Simulation summary

Al1 As1 In1 P1 (P3m1)
functional: r²SCAN+D3(BJ)
directionally averaged hole effective mass (harmonic mean): 0.244 m_0

Mg1 Pb4 Se1 Te4 (I4/mmm)
functional: SCAN+rVV10
directionally averaged hole effective mass (harmonic mean): 0.125 m_0

Pb4 Se2 Sn1 Te3 (Imm2), +1.5% biaxial strain in the (010) plane
functional: PBEsol
remark: doubtful: the gap is so narrow that the bands may be inverted
directionally averaged hole effective mass (harmonic mean): 0.092 m_0

gold trichloride (P21/c), +1% biaxial strain in the (001) plane, other dimensions held
functional: LDA
remark: doubtful
directionally averaged hole effective mass (harmonic mean): 3.064 m_0